DFT results

Compound; Space group; System; Theory; Remark; Result
CrSeI; P21/m; sheet, 2 layers; HSE12s; -; electron affinity (EA) 4.41 eV
chalcopyrite CuInTe2; -; Zr replacing In, 1 in 10; PBEsol; doubtful: the moment doesn't fit the electron count, so bands are partly filled on this k-mesh; "total spin moment per cell 0.750 Bohr magnetons; largest on-site spin moment 0.368 Bohr magnetons"
TiAl5; C2/m; -; r2SCAN+SOC; -; DOS within ~0.4 eV of EF 0.583 states/eV per atom
CdCN2 (110) surface; I-42d; 13.8 Å film; r2SCAN+D3(BJ); -; ionisation energy 6.13 eV